crystal, space group, theory, result
AgAu3C4N4S4, Pm, PBEsol, mass per unit volume 5.085 g cm⁻³; average nearest-neighbor distance ⟨d_NN⟩ 1.505 Å; lattice parameter a 7.650 Å; b lattice parameter 3.782 Å; unit-cell parameter c 10.51 Å; conventional unit cell angle β 90.70 degrees
magnesium cadmium carbide Mg₃Cd₅C₄, P4̄3m, r2SCAN, mass per unit volume 6.230 g cm⁻³; average nearest-neighbor distance ⟨d_NN⟩ 2.426 Å; lattice parameter a 5.668 Å; average distance d_avg from Mg to the 4 nearest atoms 2.427 Å; average distance d_avg from Cd to the 4 nearest atoms 2.472 Å
Ti₆PdAg intermetallic, Pm3̄, r2SCAN, mass per unit volume 6.342 g cm⁻³; average nearest-neighbor distance ⟨d_NN⟩ 2.587 Å; lattice parameter a 5.083 Å; average distance from the Ag site to its 12 nearest neighbors 2.850 Å
K2MgZnAs2, P-4m2, r2SCAN, mass per unit volume 3.470 g cm⁻³; average nearest-neighbor distance ⟨d_NN⟩ 2.893 Å; lattice parameter a 4.412 Å; unit-cell parameter c 7.811 Å; average distance from the K site to its 13 nearest neighbors 3.591 Å